First-principles data

DD-RSH-CAM predicts that phosphorus replacing aluminum in AlGaSb2 (P-4m2) (chemically ordered alloy) has a full width at half maximum of the emission band at room temperature for hole capture at charge 0 of 0.17 eV.
DD-RSH-CAM gives interstitial Ag in C (Fd-3m) (remark: a lower state may be missing; not converged with the cell's size; this method missed its lab check on levels) a full width at half maximum of the emission band at room temperature for hole capture at charge -1 of 0.30 eV.